We ran DFT-r2SCAN on Ir2Si in P63/mmc (NSP calculation) and found that its ΔH_f is -0.32 eV atom⁻¹. When BaSrMg2Ta2N6 in P2/c is calculated with DFT-HSE06, the calculated smallest direct band-gap energy E_g,dir is 2.89 eV.